First-principles data

Within PET-OMat-S (machine-learned potential), TaNb5N6 in Pmm2 (-1% biaxial strain in the (100) plane) is found to have a volume of 10.9 Å³ per atom.